Computed values

La2ScSn2 in Immm, orthorhombic by mBEEF → E_f -0.76 eV per atom
YInS2 in R-3m, rhombohedral, with the lattice vectors of YInSe2 by r²SCAN → calculated minimum direct band gap 2.470 eV